Simulation summary

r²SCAN+rVV10 run on layered hexagonal (held flat) GaN with Zn on 6.25% of the cation sites and W on 2.08% of the cation sites, stress-free, one quasi-random Ga44Zn3WN48 cell finished: effective coordination number of N = 3.5, average bond length l_av of N = 1.939 Å
r²SCAN+rVV10 run on AlN:Be,Ge (4.17 and 4.17 cat%, respectively), layered hexagonal structure with the layers fixed flat, relaxed lattice parameters and positions (zero stress), one Al44Be2Ge2N48 SQS, no configurational averaging finished: effective coordination number of N = 4.6, average bond length l_av of N = 1.935 Å
r²SCAN+rVV10 run on B1-phase AlN with Li occupying 4.17% and Si occupying 8.33% of cation sites, relaxed lattice parameters and positions (zero stress), one Al42Si4Li2N48 SQS, no configurational averaging finished: effective coordination number of N = 5.8, average bond length l_av of N = 2.004 Å
r²SCAN+rVV10 run on N-doped tetragonal (P42/nmc) Hf0.5Zr0.5O2 with N on 3.12% of anion sites and charge-compensating O vacancies on 1.56% of O sites, coherent with the (111) plane of the polar phase at -2% biaxial strain, in its own most stable orientation, one SQS supercell (Hf16Zr16O61N2) finished: effective coordination number of N = 3.8, average bond length l_av of N = 2.148 Å
r²SCAN+rVV10 run on AlN:Mg,Hf (16.7 and 16.7 cat%, respectively), layered hexagonal structure with the layers fixed flat, in-plane lattice fixed to that of wurtzite (0001) at -1% biaxial strain, one Al32Mg8Hf8N48 special quasirandom structure finished: effective coordination number of N = 3.4, average bond length l_av of N = 1.869 Å
r²SCAN+rVV10 run on AlN:Zn,Hf (8.33 and 8.33 cat%, respectively), layered hexagonal structure with the layers fixed flat, in-plane lattice fixed to that of wurtzite (0001) at -2% biaxial strain, one Al40Zn4Hf4N48 special quasirandom structure finished: effective coordination number of N = 3.2, average bond length l_av of N = 1.805 Å